At the Boltzmann equation in r²SCAN+rVV10 level, tetragonal ordered Hg0.5Cd0.5Te (P-4m2) (temperature: 300) shows a mean lattice thermal conductivity at 300 K by the Boltzmann equation in r2SCAN of 0.88 W/(m K), a lattice thermal conductivity in its worst direction at 300 K by the Boltzmann equation in r2SCAN of 0.79 W/(m K), a ratio of the best direction's lattice thermal conductivity to the worst's at 300 K by the Boltzmann equation in r2SCAN of 1.17, a mean width of the phonons, as a share of their frequency, at 300 K by the Boltzmann equation in r2SCAN of 5.59 % and a share of the lattice thermal conductivity that is tunnelling between modes at 300 K by the Boltzmann equation in r2SCAN of 8.30 %.

According to Boltzmann equation in r²SCAN+rVV10, cubic SnPdZr (F-43m) (temperature: 300) has a mean lattice thermal conductivity at 300 K by the Boltzmann equation in r2SCAN of 15.91 W/(m K), a lattice thermal conductivity in its worst direction at 300 K by the Boltzmann equation in r2SCAN of 15.91 W/(m K), a ratio of the best direction's lattice thermal conductivity to the worst's at 300 K by the Boltzmann equation in r2SCAN of 1.00, a mean width of the phonons, as a share of their frequency, at 300 K by the Boltzmann equation in r2SCAN of 0.39 % and a share of the lattice thermal conductivity that is tunnelling between modes at 300 K by the Boltzmann equation in r2SCAN of 0.33 %.

According to Boltzmann equation in r²SCAN, UZr2N3 (P-3m1) (temperature: 300) (remark: without scattering by electrons or spins; metallic, and in good metals electrons carry most of the heat; the lattice part leaves out scattering by electrons, so may be too high) has a mean lattice thermal conductivity at 300 K by the Boltzmann equation in r2SCAN of 31.58 W/(m K), a lattice thermal conductivity in its worst direction at 300 K by the Boltzmann equation in r2SCAN of 13.31 W/(m K) and a ratio of the best direction's lattice thermal conductivity to the worst's at 300 K by the Boltzmann equation in r2SCAN of 3.06.

According to Boltzmann equation in r²SCAN, rhombohedral SnCrO2 (R-3m) (temperature: 300) (remark: without scattering by electrons or spins; metallic, and in good metals electrons carry most of the heat; the lattice part leaves out scattering by electrons, so may be too high) has a mean lattice thermal conductivity at 300 K by the Boltzmann equation in r2SCAN of 23.44 W/(m K), a lattice thermal conductivity in its worst direction at 300 K by the Boltzmann equation in r2SCAN of 10.53 W/(m K) and a ratio of the best direction's lattice thermal conductivity to the worst's at 300 K by the Boltzmann equation in r2SCAN of 2.84.

At the Boltzmann equation in r²SCAN+rVV10 level, tetragonal SnHgK2Te4 (I-42m) (temperature: 300) shows a mean lattice thermal conductivity at 300 K by the Boltzmann equation in r2SCAN of 0.74 W/(m K), a lattice thermal conductivity in its worst direction at 300 K by the Boltzmann equation in r2SCAN of 0.55 W/(m K), a ratio of the best direction's lattice thermal conductivity to the worst's at 300 K by the Boltzmann equation in r2SCAN of 2.01, a mean width of the phonons, as a share of their frequency, at 300 K by the Boltzmann equation in r2SCAN of 4.48 % and a share of the lattice thermal conductivity that is tunnelling between modes at 300 K by the Boltzmann equation in r2SCAN of 10.15 %.

According to Boltzmann equation in r²SCAN+rVV10, ZrGeTe4 (Cmc21) (temperature: 300) has a mean lattice thermal conductivity at 300 K by the Boltzmann equation in r2SCAN of 3.72 W/(m K), a lattice thermal conductivity in its worst direction at 300 K by the Boltzmann equation in r2SCAN of 1.03 W/(m K), a ratio of the best direction's lattice thermal conductivity to the worst's at 300 K by the Boltzmann equation in r2SCAN of 7.24, a mean width of the phonons, as a share of their frequency, at 300 K by the Boltzmann equation in r2SCAN of 1.30 % and a share of the lattice thermal conductivity that is tunnelling between modes at 300 K by the Boltzmann equation in r2SCAN of 1.00 %.

According to Boltzmann equation in r²SCAN+rVV10, monoclinic rhodium diarsenide (RhAs2) (P21/c) (temperature: 300) has a mean lattice thermal conductivity at 300 K by the Boltzmann equation in r2SCAN of 30.35 W/(m K), a lattice thermal conductivity in its worst direction at 300 K by the Boltzmann equation in r2SCAN of 26.53 W/(m K), a ratio of the best direction's lattice thermal conductivity to the worst's at 300 K by the Boltzmann equation in r2SCAN of 1.23, a mean width of the phonons, as a share of their frequency, at 300 K by the Boltzmann equation in r2SCAN of 0.21 % and a share of the lattice thermal conductivity that is tunnelling between modes at 300 K by the Boltzmann equation in r2SCAN of 0.34 %.